Calculated properties

RPBE predicts that diffusion of the interstitial H along the Σ5 (310)[001] symmetric tilt grain boundary in CsCl-type RhAl (remark: not checked against measurements) has an E_seg relative to the same defect in bulk RhAl (negative = bound) of -1.30 eV.